First-principles data

Formula; Space group; Case; Theory; Result
rhombohedral TiSn3S4Te4; No. 160; -0.8% biaxial strain in the (0001) plane; PET-OMat-S (machine-learned potential); "energy relative to the unstrained cell 0.448 meV/atom; mean in-plane stress, positive in tension -0.320 GPa"
InGaS2; P-6m2; +3% uniaxial strain along [0001]; PBE+D3(BJ); "lattice constant a 3.719 Å; lattice constant c 16.32 Å; density 4.226 g/cm³; mean distance to the nearest neighbour 2.442 Å; shortest distance from S to its first shell of neighbours 2.383 Å; longest distance from S to its first shell of neighbours 2.502 Å"
trigonal ScTa3Fe8; No. 156; no spin; DFT (PBE); "lattice constant a 4.760 Å; lattice constant c 7.836 Å; density 11.17 g/cm³; mean distance to the nearest neighbour 2.487 Å"
TiSnS4; P-3m1; +2.4% biaxial strain in the (0001) plane, other dimensions held; PBE+D3(BJ); "energy relative to the unstrained cell 11.35 meV/atom; mean in-plane stress, positive in tension 3.693 GPa"
tetragonal SiGe; No. 119; +1% uniaxial strain along [110]; DFT (PBEsol); "energy relative to the unstrained cell 0.634 meV/atom; uniaxial stress, positive in tension 1.048 GPa"
cubic Mg2AuAg; No. 225; -; r2SCAN meta-GGA; formation energy -0.4 eV per atom
tetragonal Mn3Ru3In2C2; No. 115; -; DFT (PBEsol); "density of states within about 0.2 eV of the Fermi level 0.670 states/eV per atom; spin polarisation near the Fermi level -26.62 %; largest spin moment on one atom 1.921 μB"
LaLuO3; P3m1; -2.4% biaxial strain in the (0001) plane; SCAN; "energy relative to the unstrained cell 15.14 meV/atom; mean in-plane stress, positive in tension -7.416 GPa"
rhombohedral Sn2AsI; No. 166; at 3 GPa; vdW-DF-cx; density of states within about 0.2 eV of the Fermi level 0.140 states/eV per atom
orthorhombic VNbO4; No. 65; spins ferromagnetic; DFT (PBEsol); formation energy -2.5 eV per atom
rhombohedral PbCd3Se4; No. 160; -; DFT (PBE); "density 5.538 g/cm³; mean distance to the nearest neighbour 2.721 Å; lattice constant a 4.420 Å; lattice constant c 45.73 Å; mean distance from the Se site to its first shell of neighbours 2.740 Å"
orthorhombic HfTiN2; No. 59; at 4.5 GPa; r2SCAN meta-GGA; density of states at the Fermi level 0.277 states/eV per atom
tetragonal SrCo2ZrO6; No. 123; at 9 GPa; DFT (PBEsol); change in volume -3.684 %
tetragonal iron trigallide (FeGa3); No. 136; -1.5% biaxial strain in the (001) plane; DFT (PBE); strain normal to the (001) plane 1.500 %
Bi2InSbTe6; -; two-dimensional (2D) nanosheet, +1% biaxial strain in its plane; HSE06 hybrid DFT; calculated band gap 1.1 eV
orthorhombic CdZnSSe; No. 25; at 0.5 GPa; PBE+D3(BJ); mean electron effective mass 0.11 electron masses